CaPt4Si2 (Pnma) / r²SCAN / heat of formation: -0.83 eV/atom
Sc3Mg4Al (Immm) / PBEsol / surface energy of the most stable facet and termination: 0.73 J m⁻² / work function of the most stable termination of the lowest-energy surface: 3.85 eV